Calculated properties

According to the study of adsorption in HSE06+D4 (starting from r2SCAN+rVV10's structures), the (110) surface of CuAl5S8 (space group F-43m) has a HSE06-D4 adsorption energy of CO of -0.98 eV.